Computed values

1. amorphous Ta2O5 with 4.7 OH groups/nm², N atom (in C6H16HfN2; bonded to 2 C and Hf; one of 2 alike) of the adsorbed product of the step O-H* + O-Hf(NEtMe)3* → (O)2Hf(NEtMe)2* + HNEtMe (earlier: Hf(NEtMe)4 binds at O-H and loses NEtMe as HNEtMe), at a coverage of 0.79/nm²: PBEsol ΔSCF on r2SCAN+rVV10 geometries (remark: not checked against measurements; one small patch, and a learned potential made the glass; the surface is metastable, as it has a lower form; the product may have lower forms) N 1s BE shift with respect to N attached to 2 C and one Hf in gas-phase tetrakis(ethylmethylamino)hafnium -0.35 eV